{"compound": "copper(I) tetrathiomolybdate", "space_group": "P-42m, #111", "system": "T = 300 K", "method": "r2SCAN+rVV10", "lattice thermal conductivity (a) [W/(m K)]": 10, "lattice thermal conductivity (b) [W/(m K)]": 10, "lattice thermal conductivity (c) [W/(m K)]": 1.7}